| Formula | Case | Method | Remark | Arrhenius activation energy referenced to the adsorbed state at 250 °C [eV] | log10(ν / s⁻¹) of the reaction out of the adsorbed state at 250 °C | log10 k_fwd (k_fwd in s⁻¹, adsorbed reactant) at 250 °C |
|---|---|---|---|---|---|---|
| amorphous SiO2 surface with an OH density of 4.1 nm⁻² | reaction [C2F3O2]* + Ru(EtCp)2 → EtCp* + [C2F3O2]Ru(EtCp) (Ru(EtCp)2 = bis(ethylcyclopentadienyl)ruthenium) at a full inhibitor layer of CF3COOH (bound by CF3COOH + OH* → C2O2F3* + H2O; 3.4 per nm²), in-plane cell area 1.45 nm², pressure of the gas 10 Pa | transition-state theory on r2SCAN+rVV10 | not checked against measurements; crowded by its periodic images; from a constrained structure, not a true saddle; one patch of a glass that a learned potential made; the slab has a lower form; with estimated vibrations | 3.32 | 11.1 | -21.0 |